Calculated properties

At the HSE06@PBE level, monoclinic ZnP2 (001) (film 3.7 angstroms in thickness) shows an electron affinity of 4.30 eV. At the rev-vdW-DF2 level, a nanosheet of SnGeS2 in No. 11 (number of layers: 2) shows an electron affinity of 4.07 eV. According to r²SCAN, the (110) surface of zinc-blende AlAs in F-43m (16.2 Å film) has an electron affinity of 4.27 eV. In the lab, AlAs (zincblende, F-43m) shows an electron affinity of 3.51 eV (298 K). At the r²SCAN level, a (11-20) slab of YKF4 (~8 Å thick, indexed on the ordered crystal's axes, outermost K replaced by Rb) shows an electron affinity of 0.68 eV. At the HSE06@PBE level, a nanosheet of AlN shows an electron affinity of 2.14 eV. According to r²SCAN, the (100) surface of SiGe in C2/c (9.6 Å film, hydrogen-capped) has an electron affinity of 3.46 eV. According to r²SCAN, HgCdSe2 (11-20) in No. 156 (film 4.4 angstroms in thickness) has an electron affinity of 3.94 eV. At the HSEsol level, a nanosheet of Bi2Sb2Se3Te3 in No. 6 (number of layers: 2) (remark: doubtful) shows an electron affinity of 5.03 eV.